Task: estimate the r²SCAN+rVV10 result for the Sb2Te2Se/SnS2 vdW heterojunction.
Answer: interfacial binding energy (E_b) 13.60 meV/Å², vertical distance between the layers 3.504 Å and interface dipole energy -0.158 eV

Task: estimate the r²SCAN+rVV10 result for the MoxW1−xTe2 (x = 0.25)/WSSe vdW heterojunction.
Answer: interfacial binding energy (E_b) 17.55 meV/Å², vertical distance between the layers 3.746 Å and interface dipole energy -0.019 eV